MgInIBrCl [Pmmm] was studied in vdW-DF (remark: doubtful: the cell and its end members may not have kept one structure), where its formation energy referenced to the P4/mmm phases of MgInBr2Cl and MgInI2Cl equals 4.974 meV atom⁻¹.